DFT results

[r2SCAN+rVV10] vacancy-compensated Al-doped Pca2₁ ZrO₂, Al on 12.5% of cation sites and vacancies on 3.12% of O sites, (111) film, +2% epitaxial strain, one Zr₂₈Al₄O₆₂ SQS supercell (remark: the polar phase is strongly distorted): average Bader charge of Al = 2.59 e, average Bader charge of Zr = 2.68 e, average Bader charge of O = -1.38 e
[r2SCAN+rVV10] Pca2₁ Hf₀.₅Zr₀.₅O₂ with Al on 3.12% and P on 3.12% of the cation sites, fully relaxed, single Hf₁₅Zr₁₅AlPO₆₄ SQS: average Bader charge of Al = 2.60 e, average Bader charge of Hf = 2.73 e, average Bader charge of Zr = 2.69 e, average Bader charge of P = 3.86 e, average Bader charge of O = -1.37 e